First-principles data

According to PBE0-D3(BJ), the gas-phase reaction Sn(SiMe3)4 → Sn(SiMe3)3 + SiMe3 has a bond dissociation enthalpy at 298 K of 276.2 kJ mol⁻¹ and an entropy of reaction at 298 K and 1 bar of 212 J/(mol K).

According to r2SCAN ΔSCF on r2SCAN+rVV10 geometries, a C atom (in C4H10AlO; bonded to H, O and 2 C) of reacted AlMe2(OiPr) (split into C4H10AlO (on O) and CH3 (on Si)) on a-SiO₂ (4.1 OH/nm²) (surface coverage 0.69 nm⁻²) (remark: not checked against measurements; one small patch, and a learned potential made the glass; the surface is metastable, as it has a lower form; other products may be lower) has a ΔE_B(C 1s) relative to C bound to H, O and 2 C in the free Me2Al(OiPr) molecule of 0.24 eV, an initial-state part of the C 1s shift (relative to C bonded to H, O and 2 C in gaseous AlMe2(OiPr)) of 0.83 eV and a final-state (screening) part of the C 1s shift (relative to C bonded to H, O and 2 C in gaseous AlMe2(OiPr)) of -0.59 eV.